Simulation summary

At the PBEsol level, a (001) film of Y2GeSb (about 8 Å thick, orientation given in the ordered crystal's axes, with scandium in place of the outermost yttrium) shows a D(E) averaged from about 0.2 eV below to about 0.2 eV above EF of 0.536 states/eV per atom.